Computed values

Crystal	Case	Functional	Remark	Result
Al_N in TiN(111)/o-Hf0.5Zr0.5O2/TiN(111) (O excess of 5.6 nm⁻²)	electrode plane in contact with the oxide, interface 1, first shell of 6 Ti, defect coverage 6.3×10¹³ cm⁻²	GGA-PBEsol	one site in one model; the defect moves or rebonds away from this site; not checked against measurements	formation energy at the electrode's Fermi level (against fcc Al and N2 molecules) 6.58 eV
O vacancy in a stack of amorphous HfO2 and amorphous SiO2 between TiN(001) electrodes with 1.7 more O per nm²	4.5 Å from the electrode's outer plane at interface 1 (with the amorphous HfO2), in the amorphous HfO2, at a site bonded to 3 Hf, 8.6×10¹³ per cm²	r2SCAN meta-GGA	one site in one model; only metastable here; not checked against measurements	ΔEf at the gate-electrode Fermi level, O2 molecules as reference 6.83 eV; scavenging energy for moving this site's O to an interstitial site inside the electrode (negative = favourable) 8.36 eV; O scavenging energy, site to pre-existing electrode N vacancy (negative if favorable) 2.25 eV; ΔE_seg of O from this site to the nearer interface (negative = favourable) 2.14 eV
H interstitial in an electrode/dielectric/electrode stack of (001)-oriented monoclinic HfO2 between TaN(001)	interface 1, 3.3 Å on the electrode side, density per area 7.5×10¹³ cm⁻²	LAK	one site in one model; includes a wider rearrangement of the stack; not checked against measurements	ΔEf at the gate-electrode Fermi level, H2 molecules as reference 0.82 eV
oxygen vacancy defect in an amorphous Al2O3 capacitor with top and bottom Mo(110) electrodes	within the amorphous Al2O3 layer, d = 7.4 Å from the electrode's outermost plane, interface 1, 3 Al neighbours, 8.9×10¹³ cm^-2	HSE06 hybrid DFT	one site in one model; includes a wider rearrangement of the stack; a lone defect's would differ; not checked against measurements	ΔEf at the gate-electrode Fermi level, O2 molecules as reference 5.77 eV; scavenging energy for moving this site's O to an interstitial site inside the electrode (negative = favourable) 5.36 eV; ΔE_seg of O from this site to the nearer interface (negative = favourable) 1.61 eV
substitutional N at the O site in an amorphous Al2O3 stack between W(110) electrodes with 6.2 extra O/nm²	within the amorphous Al2O3 layer, d = 8.8 Å from the electrode's outermost plane, interface 1, 3 Al neighbours, 8.8×10¹³ cm^-2	r2SCAN meta-GGA	one site in one model; includes another atom's leaving its site; includes a wider rearrangement of the stack; a lone defect's would differ; not checked against measurements	formation energy with the electron reservoir at the electrode Fermi level and N2 and O2 molecules as the atomic reservoirs 3.33 eV
interstitial H in a stack of amorphous SiO2 between Ru(0001) electrodes with 1.1 more O per nm²	1.1 Å from the electrode's outer plane at interface 1, 10.5×10¹³ per cm²	GGA-PBEsol	one site in one model; not checked against measurements	ΔEf at the gate-electrode Fermi level, H2 molecules as reference -0.84 eV
substitutional N_O in the O-enriched (+5.6 O/nm²) Mo(110)/m-HfO2(010)/Mo(110) junction	distance to the outermost electrode plane 4.5 Å, interface 1, in HfO2 (monoclinic), coordination 3 Hf, sheet density 9.4×10¹³ cm⁻²	HSE06 hybrid DFT	one site in one model; not checked against measurements	formation energy with the electron reservoir at the electrode Fermi level and N2 and O2 molecules as the atomic reservoirs 3.62 eV
oxygen vacancy defect in an amorphous HfO2 capacitor with top and bottom W(110) electrodes	1.3 Å from the outermost atomic plane of the electrode at interface 2, coordinated by 1 Hf and 3 W, 8.8×10¹³ cm⁻²	HSE06 hybrid DFT	one site in one model; not checked against measurements	ΔEf at the gate-electrode Fermi level, O2 molecules as reference 4.08 eV; scavenging energy for moving this site's O to an interstitial site inside the electrode (negative = favourable) 4.60 eV; ΔE_seg of O from this site to the nearer interface (negative = favourable) -0.57 eV
interstitial H in a stack of amorphous ZrO2 between Pt(111) electrodes	2.2 Å from the electrode's outer plane at interface 1, 9.9×10¹³ per cm²	r2SCAN meta-GGA	one site in one model; includes a wider rearrangement of the stack; not checked against measurements	ΔEf at the gate-electrode Fermi level, H2 molecules as reference -0.52 eV
O vacancy in a stack of orthorhombic Hf0.5Zr0.5O2 between W(001) electrodes	site bound to 1 Hf and 2 Zr in the o-Hf0.5Zr0.5O2 layer, 4.1 Å away from the electrode's terminating plane at interface 1, defect density 7.5 × 10¹³ cm⁻²	LAK	one site in one model; not checked against measurements	ΔEf at the gate-electrode Fermi level, O2 molecules as reference 6.31 eV; scavenging energy for moving this site's O to an interstitial site inside the electrode (negative = favourable) 6.31 eV; ΔE_seg of O from this site to the nearer interface (negative = favourable) 1.55 eV
an O vacancy in a stack of amorphous HfO2 between TiN(001) electrodes	4.3 Å from the electrode's outer plane at interface 2, in the amorphous HfO2, at a site bonded to 3 Hf, 8.6×10¹³ per cm²	LAK	one site in one model; not checked against measurements	ΔEf at the gate-electrode Fermi level, O2 molecules as reference 6.61 eV; scavenging energy for moving this site's O to an interstitial site inside the electrode (negative = favourable) 8.52 eV; O scavenging energy, site to pre-existing electrode N vacancy (negative if favorable) 2.09 eV; ΔE_seg of O from this site to the nearer interface (negative = favourable) 1.67 eV
a C vacancy in a stack of monoclinic HfO2(001) between Ti3AlC(001) electrodes	2.0 Å inside the electrode from interface 1, at a site bonded to 6 Ti, 7.5×10¹³ per cm²	HSE06 hybrid DFT	one site in one model; run without spin; not checked against measurements	formation energy at the electrode's Fermi level (against graphite) 2.44 eV
O on N's site in a stack of amorphous ZrO2 between TiN(001) electrodes with 5.2 more O per nm²	4.3 Å inside the electrode from interface 1, at a site bonded to 6 Ti, 8.6×10¹³ per cm²	GGA-PBEsol	one site in one model; not checked against measurements	formation energy with the electron reservoir at the electrode Fermi level and O2 and N2 molecules as the atomic reservoirs -1.44 eV
O vacancy in an O-enriched stack of amorphous SiO2 between Mo(110) electrodes, 1.8 extra O per nm²	1.6 Å from the outermost atomic plane of the electrode at interface 2, coordinated by 3 Mo and 1 Si, 8.9×10¹³ cm⁻²	LAK	one site in one model; only metastable here; includes a wider rearrangement of the stack; not checked against measurements	ΔEf at the gate-electrode Fermi level, O2 molecules as reference 4.81 eV; scavenging energy for moving this site's O to an interstitial site inside the electrode (negative = favourable) 3.79 eV
an O vacancy in a stack of amorphous Al2O3 between TaN(001) electrodes with 4.8 more O per nm²	4.1 Å from the electrode's outer plane at interface 1, in the amorphous Al2O3, at a site bonded to 3 Al, 8.0×10¹³ per cm²	HSE06 hybrid DFT	one site in one model; includes a wider rearrangement of the stack; not checked against measurements	ΔEf at the gate-electrode Fermi level, O2 molecules as reference 6.65 eV; scavenging energy for moving this site's O to an interstitial site inside the electrode (negative = favourable) 6.17 eV; ΔE_seg of O from this site to the nearer interface (negative = favourable) 4.28 eV
N vacancy in a stack of amorphous Al2O3 sandwiched between TiN(001) electrodes	in the interfacial atomic layer of the electrode at interface 1, 1 Al and 5 Ti nearest neighbours, areal density 8.6×10¹³ cm⁻²	LAK	one site in one model; not checked against measurements	ΔEf at the gate-electrode Fermi level, N2 molecules as reference 3.61 eV
substitutional Al_Si in the a-SiO2-based stack between TiN(001) electrodes, O excess 1.7 nm⁻²	within the amorphous SiO2 layer, d = 10.4 Å from the electrode's outermost plane, interface 2, 4 O neighbours, 8.6×10¹³ cm^-2	LAK	one site in one model; a lone defect's would differ; not checked against measurements	formation energy at the electrode's Fermi level (against fcc Al and Si) -0.04 eV
interstitial H in a stack of amorphous HfO2 between Ru(0001) electrodes	1.1 Å from the electrode's outer plane at interface 1, 10.5×10¹³ per cm²	r2SCAN meta-GGA	one site in one model; not checked against measurements	ΔEf at the gate-electrode Fermi level, H2 molecules as reference -0.50 eV
oxygen vacancy defect in an amorphous Al2O3 capacitor with top and bottom Ru(0001) electrodes	within the amorphous Al2O3 layer, d = 5.4 Å from the electrode's outermost plane, interface 1, 3 Al neighbours, 10.5×10¹³ cm^-2	LAK	one site in one model; only metastable here; includes a wider rearrangement of the stack; not checked against measurements	ΔEf at the gate-electrode Fermi level, O2 molecules as reference 6.49 eV; scavenging energy for moving this site's O to an interstitial site inside the electrode (negative = favourable) 7.51 eV; ΔE_seg of O from this site to the nearer interface (negative = favourable) 3.50 eV
interstitial-type H defect in an electrode/dielectric/electrode stack of Pt(111) and amorphous Al2O3	1.1 Å from the terminating plane of the electrode at interface 1, density per area 9.9×10¹³ cm⁻²	r2SCAN meta-GGA	one site in one model; not checked against measurements	ΔEf at the gate-electrode Fermi level, H2 molecules as reference -0.41 eV
O vacancy in an O-enriched stack of amorphous SiO2 between W(110) electrodes, 1.8 extra O per nm²	within the amorphous SiO2 layer, d = 9.8 Å from the electrode's outermost plane, interface 2, 2 Si neighbours, 8.8×10¹³ cm^-2	r2SCAN meta-GGA	one site in one model; not checked against measurements	ΔEf at the gate-electrode Fermi level, O2 molecules as reference 5.33 eV; scavenging energy for moving this site's O to an interstitial site inside the electrode (negative = favourable) 5.74 eV; ΔE_seg of O from this site to the nearer interface (negative = favourable) 1.21 eV
Cl_O in the Pt(111)/m-HfO2(010)/Pt(111) stack	2.1 Å from the outermost atomic plane of the electrode at interface 1, coordinated by 2 Hf and 1 Pt, 9.4×10¹³ cm⁻²	GGA-PBEsol	one site in one model; not checked against measurements	formation energy with the electron reservoir at the electrode Fermi level and Cl2 and O2 molecules as the atomic reservoirs 1.30 eV
Al on Hf's site in a stack of monoclinic HfO2(001) between TaC(001) electrodes	2.2 Å from the outermost atomic plane of the electrode at interface 1, coordinated by 1 C and 5 O, 7.5×10¹³ cm⁻²	GGA-PBEsol	one site in one model; not checked against measurements	formation energy at the electrode's Fermi level, against fcc Al and hcp Hf 1.52 eV